ScAlTeO₆(0001) surface (P3̄1c), outermost layer half a layer of Sc, subsurface 3 O, from the bulk band edges / DFT-r2SCAN / EA: 4.91 eV
CdZnS₂ (Pmc2₁), Li(Zn) defect / r2SCAN with HSE06 band edges / no. of unpaired e⁻ (charge +1): 0.00 / no. of unpaired e⁻ (charge 0): 1 / no. of unpaired e⁻ (charge -1): 0.00
Ag₂HgGeS₄ (Pc), La(Hg) defect / DFT-HSE06 / (+/0) donor level above the valence band: 1.52 eV / donor ionization energy (+/0): 0.01 eV
Y₂RuAu (P4/mmm), Va(Y)× defect, Y-rich regime / DFT-r2SCAN / defect formation enthalpy ΔH_f: 2.99 eV
α-quartz silicon(IV) oxide (P3₂21), (S(O) + C(O)) complex / DFT-HSE06 (remark: C_O–S_O(-1) has rearranged away from the named sites) / defect magnetic moment μ in the q = -1 state: 1 μB
BeCdSn₂As₄ (I4̄), Sb(Sn) defect, 2d site at (0, 0.5, 0.75), at the chemical potential limit giving the lowest defect formation energy / r2SCAN+rVV10 with HSE06 band edges / defect formation energy at mid-gap: 0.59 eV
TlVO(SO₄)₂ (P2₁2₁2₁), Si(V) defect / r2SCAN with HSE06 band edges / acceptor ionization energy (0/-): 1.61 eV / (0/-) acceptor level below the conduction band: 1.11 eV
AgCd2GaS4 (I-42m), Cd vacancy, in the growth that favours it most / r2SCAN with HSE06 band edges (remark: further charges may be stable) / defect formation energy at mid-gap: 1.67 eV
BaTe2 (I4/mcm), (110) surface, ending in half a plane of Te over Te, from the bulk band edges / r2SCAN+rVV10 / EA: 3.90 eV
SnGeO4 (I41md), O vacancy, site 8b at 0 0.19 0.73, in the growth that favours it most / r2SCAN with HSE06 band edges / defect formation energy at the valence band maximum (q = +2): -3.26 eV / defect formation energy at the valence band maximum (q = 0): 1.69 eV
rhodium diarsenide (P2₁/c), Si(As) defect, 4e Wyckoff site, (x, y, z) = (0.16, 0.13, 0.82) / r2SCAN with HSE06 band edges / acceptor ionization energy (0/-): 0.01 eV / (0/-) acceptor level below the conduction band: 0.72 eV
diarsenic triselenide (Pnma), As(Se) defect, 4c site at fractional coordinates (0.21, 0.25, 0.31), growth optimized for forming this defect / r2SCAN+rVV10 with HSE06 band edges (remark: The perfect crystal gains by a distortion that a defect or a carrier set off in another calculation, so it is probably unstable at 0 K, and these numbers are for the undistorted form) / defect formation energy at mid-gap: 0.61 eV